DFT results

PBEsol run on Mn at the Σ5 (001) twist grain boundary in bcc Mo, substituting for Mo, 1.01 solute atoms per nm² (remark: the functionals differ on the solute's moment) finished: magnetic moment of the Mn impurity = 1.28 μB